DFT results

Task: estimate the r2SCAN+rVV10//rev-vdW-DF2 result for the surface reaction SiI2N(C(CH3)(NCH3))(CH3)(ads) → SiIN(C(CH3)(NCH3))(CH3)(ads) + I(ads) on NiSi2(111) with Si termination (remark: not checked against measurements).
Answer: reaction energy (each species adsorbed separately) -0.54 eV

Q: What does ωB97M-V//PBE0-D3(BJ) give for the gas-phase reaction SbCl2(hmds) → SbCl2 + hmds (hmds: bis(trimethylsilyl)amido) (remark: not checked against measurements)?
A: The bond dissociation enthalpy at 298 K is 305.8 kJ/mol, the Gibbs energy of reaction at 298 K and 1 bar is 240 kJ/mol, the Gibbs energy of reaction at 500 K and 1 bar is 195 kJ/mol and the Gibbs energy of reaction at 700 K and 1 bar is 151 kJ/mol.

Task: estimate the PBE0-D3(BJ)//ωB97X-D3(BJ) result for the gas-phase dissociative electron attachment e⁻ + SnHMe3 → SnMe3 + H⁻ (remark: not checked against measurements).
Answer: thermochemical threshold energy at 0 K 2.54 eV

Task: estimate the RPBE//r2SCAN+rVV10 result for the etch step (*Si)3Si• + CH3F(g) → (*Si)3SiF + CH3(g) (the dangling bond taking F from CH3F) on slab of Si(111) whose top-layer atoms are each capped with one H (in-plane cell area of 1.15 nm²) (remark: r2SCAN+rVV10 missed its lab check on barriers; semilocal DFT tends to lower or remove radicals' barriers).
Answer: activation barrier (from the adsorbed state) 0.67 eV, transition-state energy (relative to the separated reactants) 0.77 eV, reverse barrier (from the adsorbed products) 1.49 eV and overall barrier (largest rise from any state to a later one, desorption included) 0.77 eV

Task: estimate the r2SCAN with HSE06 band edges result for substitutional arsenic on the indium site (AsIn) in monoclinic InAl7N8 (#8) (ordered alloy, chemical potentials vs. elemental references: -0.78 eV (As), 0 eV (In)) (remark: not checked against measurements).
Answer: formation energy with Fermi level at valence band top (charge +2) -2.86 eV, formation energy with Fermi level at valence band top (charge +1) 0.56 eV, formation energy with Fermi level at valence band top (charge 0) 3.65 eV and formation energy with Fermi level in mid gap 1.67 eV

Q: What does rev-vdW-DF2 on r2SCAN+rVV10 geometries give for the reaction Si-O + HF → Si-F + H-O of one molecule with one Si-O bond in amorphous Si4O5N2 (lowest found in a search over such bonds) (remark: barely checked against measurements; a learned potential made the glass; probably about 0.2 eV too low, to judge by coupled cluster on molecules)?
A: The transition-state energy (relative to the free gas and the empty glass) is 0.13 eV.

Q: What does PBEsol on r2SCAN geometries give for the I1 stacking fault on (0001) in hexagonal CdS (#186) (ε∥ = +2% (biaxial, in-plane, tension positive))?
A: The step in an electron's potential energy across the fault (going towards the cation face) is -0.056 eV.

Task: estimate the harmonic transition-state theory on r2SCAN+rVV10//rev-vdW-DF2 result for the reaction C2H5* → C2H4* + H* on Al-terminated θ-CuAl2(001) precovered with 10.9 O per nm² (1.46 nm² cell) (remark: the same calculation in rev-vdW-DF2 missed its lab check on clean surfaces' barriers; the surface itself rearranges; the layer rearranges into a higher form than its reference, and a lower one may exist; the layer has a lower arrangement that the search missed; may include a further rebuilding of the surface).
Answer: log10 of the backward rate constant in s⁻¹ (300 °C, per site at unit coverages) 3.8

Task: estimate the HSE06 on r2SCAN geometries result for an O atom (bonded to 1 In, 1 Ga and 1 Zn; 3.83 Å from the defect) at interstitial H (charge +1; as a hydroxyl; nearest metals Zn at 2.4 Å, Zn at 2.5 Å, Ga at 2.6 Å, Zn at 2.7 Å and In at 2.7 Å) in amorphous In-Ga-Zn oxide (In:Ga:Zn = 1:3:2) (remark: such values missed their lab check; a learned potential made the glass).
Answer: quadrupole coupling C_Q of ¹⁷O 5.59 MHz

Q: What does HISS + transition-state theory with r2SCAN prefactors give for H interstitial in amorphous In-Zn-O (In:Zn = 2:1) (model 8 (168 atoms/cell)) (remark: a learned potential made the glass; the activation energy is too high, to judge by measurements; the highest saddle's energy is only estimated; corrected for the glass's own relaxation)?
A: The log10 of the defect's diffusivity in cm²/s (charge +1, at 100 °C) is -19.3, the log10 of the defect's diffusivity in cm²/s (charge +1, at 200 °C) is -15.3, the log10 of the defect's diffusivity in cm²/s (charge +1, at 300 °C) is -12.7 and the log10 of the defect's diffusivity in cm²/s (charge +1, at 400 °C) is -10.9.

Q: What does PBE0-D3(BJ)/SMD//B3LYP-D4 with 12 explicit outer waters give for the aqueous equilibrium [MoOF(OH)3]⁻ + H2O ⇌ [MoOF(OH)4]²⁻ + H⁺ (remark: the same calculation in ωB97M-V/SMD missed its lab check; the method's mean absolute error on like measurements is 2.2 log units)?
A: The pKa at 25 °C is 8.9.

Task: estimate the rev-vdW-DF2 result for a parallel bilayer of MoS2 in AbA BcB stacking (sites lettered from the bottom, anions in capitals, in an applied vertical field D/ε0, positive upward, atoms held fixed, steps are vacuum above minus below, without the applied field's own drop) (remark: not checked against measurements).
Answer: electrostatic potential step at -2 V/nm -2148.8 mV, electrostatic potential step at -1 V/nm -1105.6 mV, electrostatic potential step at -0.4 V/nm -480.1 mV, electrostatic potential step at 0 V/nm -62.8 mV, electrostatic potential step at 0.4 V/nm 354.3 mV and electrostatic potential step at 1 V/nm 979.9 mV